compound  case  method  remark  zero-point correction to the adsorption energy before reaction [eV]  zero-point correction to the reaction energy (from the separated reactants to the separated products) [eV]
Si(100) (2×1) surface with two H per dimer, one on each dimer atom  reaction Si-H* + Mn(EtCp)2 → Si-Mn(EtCp)* + EtCpH (ligand exchange on a hydrogen-ended surface), surface cell area 1.18 nm²  r²SCAN+rVV10  the gas's spin state is unsure  0.06  0.09